PbZn3Se2STe (space group Cm), on the lattice of CdZn3Se2STe by PET-MAD-S 1.6 (machine-learned potential) (remark: without LO-TO splitting) => top optical phonon 285 cm⁻¹
Zr2InC (space group R-3m) by r²SCAN => lattice constant a 3.360 Å, lattice constant c 22.53 Å, density 6.995 g/cm³, mean distance to the nearest neighbour 2.521 Å [lab value: Zr2InC (P63/mmc): density 7.1 g/cm³]
AgLaCaSeTe$_{2}$ (space group #63), using the SrLaAgSeTe$_{2}$ cell parameters by GGA-PBEsol => computed smallest direct gap 1.086 eV
Cu$_{2}$NaKSe$_{2}$ (space group #164) by LDA => hole mass (harmonic mean over directions) 0.163 m_e, shear modulus (Hill average) 26.55 GPa, Young's modulus (Hill average) 66.96 GPa, elastic constant C11 130.7 GPa, elastic constant C12 54.97 GPa
Al$_{3}$Ir$_{4}$Ti (space group #139) by AM05 (remark: doubtful: it includes the strain energy of another functional's geometry) => energy of formation -0.93 eV per atom
GaAl3PAs3 (space group Cm) by PET-OMat-S (machine-learned potential) => energy of formation -0.47 eV per atom
LuAlTa2O8 (space group Imm2) by GGA-PBEsol => lowest optical phonon at the zone centre (negative if imaginary) 53.26 cm⁻¹, mean electronic relative permittivity 4.981, long-wavelength refractive index (mean over directions) 2.232
GaBP2 (space group P-4m2) by GGA-PBEsol => elastic Debye temperature 618.5 K
K2Ba2BiSb (space group P-4m2), -2.25% biaxial strain in the (100) plane, other dimensions held by GGA-PBEsol => lowest optical phonon at the zone centre (negative if imaginary) 28.62 cm⁻¹
AlZnHf$_{4}$O$_{2}$ (space group #187) by GGA-PBEsol (remark: doubtful: it relaxed to a cell whose proportions differ from the given one's by over 8%) => lowest optical phonon at the zone centre (negative if imaginary) 46.49 cm⁻¹
GaAgHf (space group #187) by rev-vdW-DF2 => volume 18.1 Å³ per atom
ZnCuAgGeTe$_{4}$ (space group #82) by HSE (remark: doubtful) => computed band gap 0.42 eV
Ga$_{5}$InAs$_{6}$ (space group #115) by r²SCAN => lattice constant a 4.054 Å, lattice constant c 17.27 Å, density 5.342 g/cm³, mean distance to the nearest neighbour 2.474 Å
Hg3Zn3Se4Te2 (space group Cm), at 0.5 GPa by rMS-RPBEl (remark: doubtful: the gap is so narrow that the bands may be crossed or inverted) => computed smallest direct gap 0.105 eV
InGaZnO4 (space group R3m), +1% biaxial strain in the (10-10) plane by PET-OMAD-S+D3(BJ) (machine-learned potential) => volume 11.6 Å³ per atom
CdGePAs (space group #160) by GGA-PBEsol (remark: without LO-TO splitting) => top optical phonon 364 cm⁻¹